{"compound": "adsorbate-free Ta(110)", "system": "Ta atom (in Cl4Ta; bonded to 4 Cl, and to Ta of the surface) of the adsorbed product of the step TaCl5 → TaCl4* + Cl*, surface coverage 0.81 nm⁻²", "method": "r²SCAN on r²SCAN+rVV10 geometries", "remark": "the product may have lower forms", "initial-state Bader charge of Ta (no core hole) [e]": 1.23, "q_Bader(Ta) with the core hole (hole charge included) [e]": 0.74, "Bader electrons gained by the adsorbate upon core-hole creation (overestimates the charge transfer)": 1.33}